Calculated properties

r2SCAN run on additional H atom in a-Ru70Ta30, averaged over amorphous models, bottleneck saddle of the minimum-barrier percolation path (remark: a learned potential made the glass) finished: dNN of H = 1.71 angstrom, H coordination number = 3.3